Calculated properties

a collision-limit estimate on PBE0-D3(BJ) predicts that the gas-phase reaction [Ga(NEt2)3]2 → 2 Ga(NEt2)3 (remark: not checked against measurements) has a log10 of the upper limit to the high-pressure-limit rate constant (s⁻¹) at 200 °C of 6.9, a log10 of the upper limit to the high-pressure-limit rate constant (s⁻¹) at 300 °C of 9.5 and a log10 of the upper limit to the high-pressure-limit rate constant (s⁻¹) at 400 °C of 11.2.
a collision-limit estimate on r2SCAN-D4//PBE0-D3(BJ) gives the gas-phase reaction InMe2(OSiH3) → InMe2 + OSiH3 (remark: not checked against measurements) a log10 of the upper limit to the high-pressure-limit rate constant (s⁻¹) at 200 °C of -25.7, a log10 of the upper limit to the high-pressure-limit rate constant (s⁻¹) at 300 °C of -18.0 and a log10 of the upper limit to the high-pressure-limit rate constant (s⁻¹) at 400 °C of -12.5.
a collision-limit estimate on PBE0-D3(BJ) predicts that the gas-phase reaction WCl3(OiPr)3 → WCl2(OiPr)3 + Cl (remark: not checked against measurements; the functionals disagree widely) has a log10 of the upper limit to the high-pressure-limit rate constant (s⁻¹) at 200 °C of -15.1, a log10 of the upper limit to the high-pressure-limit rate constant (s⁻¹) at 300 °C of -9.4 and a log10 of the upper limit to the high-pressure-limit rate constant (s⁻¹) at 400 °C of -5.4.
a collision-limit estimate on ωB97M-V//PBE0-D3(BJ) gives the gas-phase reaction TaCl4(SH) → TaCl4 + SH (remark: not checked against measurements) a log10 of the upper limit to the high-pressure-limit rate constant (s⁻¹) at 200 °C of -11.2, a log10 of the upper limit to the high-pressure-limit rate constant (s⁻¹) at 300 °C of -6.1 and a log10 of the upper limit to the high-pressure-limit rate constant (s⁻¹) at 400 °C of -2.6.
a collision-limit estimate on ωB97M(2)//PBE0-D3(BJ) gives the gas-phase reaction Rh(Me-amd)(C2H4)2 → Rh(Me-amd)(C2H4) + C2H4 (Me-amd: N,N'-dimethylacetamidinato) (remark: not checked against measurements) a log10 of the upper limit to the high-pressure-limit rate constant (s⁻¹) at 200 °C of -0.5, a log10 of the upper limit to the high-pressure-limit rate constant (s⁻¹) at 300 °C of 2.8 and a log10 of the upper limit to the high-pressure-limit rate constant (s⁻¹) at 400 °C of 5.1.
a collision-limit estimate on r2SCAN-D4//PBE0-D3(BJ) predicts that the gas-phase reaction Ir(MeCp)(CO)2 → Ir(MeCp)(CO) + CO (remark: not checked against measurements; a ground state's spin is unsure) has a log10 of the upper limit to the high-pressure-limit rate constant (s⁻¹) at 200 °C of -14.1, a log10 of the upper limit to the high-pressure-limit rate constant (s⁻¹) at 300 °C of -8.4 and a log10 of the upper limit to the high-pressure-limit rate constant (s⁻¹) at 400 °C of -4.4.
a collision-limit estimate on ωB97M(2)//PBE0-D3(BJ) gives the gas-phase reaction SnH3Br → SnH3 + Br (remark: not checked against measurements) a log10 of the upper limit to the high-pressure-limit rate constant (s⁻¹) at 200 °C of -20.6, a log10 of the upper limit to the high-pressure-limit rate constant (s⁻¹) at 300 °C of -14.2 and a log10 of the upper limit to the high-pressure-limit rate constant (s⁻¹) at 400 °C of -9.7.
a collision-limit estimate on ωB97M-V//PBE0-D3(BJ) gives the gas-phase reaction ZnCl(OSiH3) → ZnCl + OSiH3 (remark: not checked against measurements) a log10 of the upper limit to the high-pressure-limit rate constant (s⁻¹) at 200 °C of -28.8, a log10 of the upper limit to the high-pressure-limit rate constant (s⁻¹) at 300 °C of -20.7 and a log10 of the upper limit to the high-pressure-limit rate constant (s⁻¹) at 400 °C of -14.9.
a collision-limit estimate on ωB97M(2)//PBE0-D3(BJ) gives the gas-phase reaction Y(nacnac)3 → Y(nacnac)2 + nacnac (nacnac: N,N'-dimethyl-2,4-pentanediiminato) (remark: not checked against measurements; the functionals disagree widely) a log10 of the upper limit to the high-pressure-limit rate constant (s⁻¹) at 200 °C of -31.7, a log10 of the upper limit to the high-pressure-limit rate constant (s⁻¹) at 300 °C of -22.4 and a log10 of the upper limit to the high-pressure-limit rate constant (s⁻¹) at 400 °C of -15.9.
a collision-limit estimate on CCSD(T)//PBE0-D3(BJ) gives the gas-phase reaction AlCl2(NHEt) → AlCl2 + NHEt (remark: not checked against measurements) a log10 of the upper limit to the high-pressure-limit rate constant (s⁻¹) at 200 °C of -27.4, a log10 of the upper limit to the high-pressure-limit rate constant (s⁻¹) at 300 °C of -19.3 and a log10 of the upper limit to the high-pressure-limit rate constant (s⁻¹) at 400 °C of -13.6.
a collision-limit estimate on r2SCAN-D4//PBE0-D3(BJ) gives the gas-phase reaction LaCp2(NMe2) → LaCp2 + NMe2 (remark: not checked against measurements) a log10 of the upper limit to the high-pressure-limit rate constant (s⁻¹) at 200 °C of -16.0, a log10 of the upper limit to the high-pressure-limit rate constant (s⁻¹) at 300 °C of -9.9 and a log10 of the upper limit to the high-pressure-limit rate constant (s⁻¹) at 400 °C of -5.7.
a collision-limit estimate on r2SCAN-D4//PBE0-D3(BJ) predicts that the gas-phase reaction Sr(MeCp)2 → Sr(MeCp) + MeCp (remark: not checked against measurements) has a log10 of the upper limit to the high-pressure-limit rate constant (s⁻¹) at 200 °C of -18.1, a log10 of the upper limit to the high-pressure-limit rate constant (s⁻¹) at 300 °C of -11.4 and a log10 of the upper limit to the high-pressure-limit rate constant (s⁻¹) at 400 °C of -6.8.
a collision-limit estimate on PBE0-D3(BJ) gives the gas-phase reaction ZnMe(StBu) → ZnMe + StBu (remark: not checked against measurements) a log10 of the upper limit to the high-pressure-limit rate constant (s⁻¹) at 200 °C of -18.5, a log10 of the upper limit to the high-pressure-limit rate constant (s⁻¹) at 300 °C of -12.1 and a log10 of the upper limit to the high-pressure-limit rate constant (s⁻¹) at 400 °C of -7.6.
a collision-limit estimate on CCSD(T)//PBE0-D3(BJ) gives the gas-phase reaction SiH2(NCMe) → SiH2 + MeCN (NCMe: acetonitrile) (remark: not checked against measurements) a log10 of the upper limit to the high-pressure-limit rate constant (s⁻¹) at 200 °C of 8.1, a log10 of the upper limit to the high-pressure-limit rate constant (s⁻¹) at 300 °C of 9.6 and a log10 of the upper limit to the high-pressure-limit rate constant (s⁻¹) at 400 °C of 10.7.
a collision-limit estimate on PBE0-D3(BJ) predicts that the gas-phase reaction VO(OMe)3 → VO(OMe)2 + OMe (remark: not checked against measurements) has a log10 of the upper limit to the high-pressure-limit rate constant (s⁻¹) at 200 °C of -17.4, a log10 of the upper limit to the high-pressure-limit rate constant (s⁻¹) at 300 °C of -10.9 and a log10 of the upper limit to the high-pressure-limit rate constant (s⁻¹) at 400 °C of -6.4.
a collision-limit estimate on ωB97M-V//PBE0-D3(BJ) gives the gas-phase reaction AlEt3(OMe2) → AlEt3 + Me2O (remark: not checked against measurements) a log10 of the upper limit to the high-pressure-limit rate constant (s⁻¹) at 200 °C of 8.7, a log10 of the upper limit to the high-pressure-limit rate constant (s⁻¹) at 300 °C of 10.3 and a log10 of the upper limit to the high-pressure-limit rate constant (s⁻¹) at 400 °C of 11.4.
a collision-limit estimate on PBE0-D3(BJ) predicts that the gas-phase reaction Ir(tfac)3 → Ir(tfac)2 + tfac (tfac: trifluoroacetylacetonato) (remark: not checked against measurements) has a log10 of the upper limit to the high-pressure-limit rate constant (s⁻¹) at 200 °C of -13.3, a log10 of the upper limit to the high-pressure-limit rate constant (s⁻¹) at 300 °C of -7.1 and a log10 of the upper limit to the high-pressure-limit rate constant (s⁻¹) at 400 °C of -2.9.
a collision-limit estimate on r2SCAN-D4//PBE0-D3(BJ) predicts that the gas-phase reaction Cr(CO)5(CNMe) → Cr(CO)4(CNMe) + CO (CNMe: methyl isocyanide) (remark: not checked against measurements) has a log10 of the upper limit to the high-pressure-limit rate constant (s⁻¹) at 200 °C of -0.9, a log10 of the upper limit to the high-pressure-limit rate constant (s⁻¹) at 300 °C of 2.7 and a log10 of the upper limit to the high-pressure-limit rate constant (s⁻¹) at 400 °C of 5.1.
a collision-limit estimate on PBE0-D3(BJ) gives the gas-phase reaction Ba(iPr-fmd)2 → Ba(iPr-fmd) + iPr-fmd (iPr-fmd: N,N'-diisopropylformamidinato) (remark: not checked against measurements) a log10 of the upper limit to the high-pressure-limit rate constant (s⁻¹) at 200 °C of -22.3, a log10 of the upper limit to the high-pressure-limit rate constant (s⁻¹) at 300 °C of -14.7 and a log10 of the upper limit to the high-pressure-limit rate constant (s⁻¹) at 400 °C of -9.4.
a collision-limit estimate on PBE0-D3(BJ) predicts that the gas-phase reaction TaH2 → TaH + H (remark: not checked against measurements; spin-orbit coupling is treated only roughly; a ground state's spin is unsure) has a log10 of the upper limit to the high-pressure-limit rate constant (s⁻¹) at 200 °C of -18.9, a log10 of the upper limit to the high-pressure-limit rate constant (s⁻¹) at 300 °C of -13.0 and a log10 of the upper limit to the high-pressure-limit rate constant (s⁻¹) at 400 °C of -8.8.
a collision-limit estimate on ωB97M(2)//PBE0-D3(BJ) predicts that the gas-phase reaction TiCp(NMe2)3 → TiCp(NMe2)2 + NMe2 (remark: not checked against measurements) has a log10 of the upper limit to the high-pressure-limit rate constant (s⁻¹) at 200 °C of -11.8, a log10 of the upper limit to the high-pressure-limit rate constant (s⁻¹) at 300 °C of -6.2 and a log10 of the upper limit to the high-pressure-limit rate constant (s⁻¹) at 400 °C of -2.4.
a collision-limit estimate on ωB97M(2)//PBE0-D3(BJ) gives the gas-phase reaction ZnH(NHtBu) → ZnH + NHtBu (remark: not checked against measurements) a log10 of the upper limit to the high-pressure-limit rate constant (s⁻¹) at 200 °C of -19.4, a log10 of the upper limit to the high-pressure-limit rate constant (s⁻¹) at 300 °C of -12.9 and a log10 of the upper limit to the high-pressure-limit rate constant (s⁻¹) at 400 °C of -8.3.
a collision-limit estimate on PBE0-D3(BJ) predicts that the gas-phase reaction TaCl5(AsH3) → TaCl5 + AsH3 (remark: not checked against measurements; at the collision or kT/h limit) has a log10 of the upper limit to the high-pressure-limit rate constant (s⁻¹) at 300 °C of 13.1.
a collision-limit estimate on ωB97M(2)//PBE0-D3(BJ) predicts that the gas-phase reaction AlMeCl2(AsH3) → AlMeCl2 + AsH3 (remark: not checked against measurements; at the collision or kT/h limit) has a log10 of the upper limit to the high-pressure-limit rate constant (s⁻¹) at 400 °C of 13.1.
a collision-limit estimate on ωB97M-V//PBE0-D3(BJ) gives the gas-phase reaction [GaI3]2 → 2 GaI3 (remark: not checked against measurements) a log10 of the upper limit to the high-pressure-limit rate constant (s⁻¹) at 200 °C of 10.8 and a log10 of the upper limit to the high-pressure-limit rate constant (s⁻¹) at 300 °C of 12.3.
a collision-limit estimate on ωB97M-V//PBE0-D3(BJ) gives the gas-phase reaction Cu(acnac)2 → Cu(acnac) + acnac (acnac: 4-methylamino-3-penten-2-onato) (remark: not checked against measurements) a log10 of the upper limit to the high-pressure-limit rate constant (s⁻¹) at 200 °C of -9.7, a log10 of the upper limit to the high-pressure-limit rate constant (s⁻¹) at 300 °C of -4.4 and a log10 of the upper limit to the high-pressure-limit rate constant (s⁻¹) at 400 °C of -0.6.
a collision-limit estimate on PBE0-D3(BJ) predicts that the gas-phase reaction [Ga(OH)]2 → 2 Ga(OH) (remark: not checked against measurements) has a log10 of the upper limit to the high-pressure-limit rate constant (s⁻¹) at 200 °C of 5.6, a log10 of the upper limit to the high-pressure-limit rate constant (s⁻¹) at 300 °C of 7.7 and a log10 of the upper limit to the high-pressure-limit rate constant (s⁻¹) at 400 °C of 9.2.
a collision-limit estimate on ωB97M-V//PBE0-D3(BJ) gives the gas-phase reaction SnPh4 → SnPh3 + Ph (remark: not checked against measurements) a log10 of the upper limit to the high-pressure-limit rate constant (s⁻¹) at 200 °C of -17.1, a log10 of the upper limit to the high-pressure-limit rate constant (s⁻¹) at 300 °C of -10.5 and a log10 of the upper limit to the high-pressure-limit rate constant (s⁻¹) at 400 °C of -6.0.
a collision-limit estimate on CCSD(T)//PBE0-D3(BJ) predicts that the gas-phase reaction ScCl3(py) → ScCl3 + pyridine (py: pyridine) (remark: not checked against measurements) has a log10 of the upper limit to the high-pressure-limit rate constant (s⁻¹) at 200 °C of -2.4, a log10 of the upper limit to the high-pressure-limit rate constant (s⁻¹) at 300 °C of 1.1 and a log10 of the upper limit to the high-pressure-limit rate constant (s⁻¹) at 400 °C of 3.5.
a collision-limit estimate on ωB97M(2)//PBE0-D3(BJ) gives the gas-phase reaction Ir(C5Me5)(CO)2 → Ir(CO)2 + C5Me5 (remark: not checked against measurements; far from the other functionals; spin-orbit coupling is treated only roughly) a log10 of the upper limit to the high-pressure-limit rate constant (s⁻¹) at 200 °C of -27.4, a log10 of the upper limit to the high-pressure-limit rate constant (s⁻¹) at 300 °C of -19.2 and a log10 of the upper limit to the high-pressure-limit rate constant (s⁻¹) at 400 °C of -13.4.
a collision-limit estimate on ωB97M(2)//PBE0-D3(BJ) gives the gas-phase reaction MoF3Cl2 → MoF3Cl + Cl (remark: not checked against measurements) a log10 of the upper limit to the high-pressure-limit rate constant (s⁻¹) at 200 °C of -9.9, a log10 of the upper limit to the high-pressure-limit rate constant (s⁻¹) at 300 °C of -5.2 and a log10 of the upper limit to the high-pressure-limit rate constant (s⁻¹) at 400 °C of -2.0.
a collision-limit estimate on ωB97M-V//PBE0-D3(BJ) predicts that the gas-phase reaction TiCp(OMe)3 → TiCp(OMe)2 + OMe (remark: not checked against measurements; unsure, as CCSD(T) disagrees) has a log10 of the upper limit to the high-pressure-limit rate constant (s⁻¹) at 200 °C of -16.9, a log10 of the upper limit to the high-pressure-limit rate constant (s⁻¹) at 300 °C of -10.7 and a log10 of the upper limit to the high-pressure-limit rate constant (s⁻¹) at 400 °C of -6.3.